First-principles data

Crystal; Symmetry; Theory; F_vib(50 K) [meV/atom]; F_vib(100 K) [meV/atom]; F_vib(200 K) [meV/atom]; F_vib(298 K) [meV/atom]; F_vib(600 K) [meV/atom]; F_vib(1000 K) [meV/atom]
Zn2MnTeO6; C2/c, no. 15; r2SCAN+U; 66; 65; 55; 39; -49; -220
InZrF5; P21/c, no. 14; r²SCAN; 44; 40; 23; -4; -125; -344
Am2Ge2O7; Fd-3m; r²SCAN; 64; 63; 54; 37; -50; -222
Li2VO(SO4)2; I4cm; r2SCAN+U; 94; 92; 84; 69; -6; -156
Cr3O4; I41/amd; r2SCAN+U; 72; 71; 65; 52; -23; -178
ZrNbP; Pnma, no. 62; r²SCAN; 43; 41; 29; 8; -100; -301
Ba(BrO3)2 (barium bromate); C2/c, no. 15; r²SCAN; 61; 58; 43; 19; -89; -287
Y2In2SeS3; P3m1, no. 156; r2SCAN+rVV10; 25; 18; -7; -44; -200; -467